compound, space group, theory, formation energy [eV/atom]
InSBr, "P3m1, #156", rev-vdW-DF2, -0.86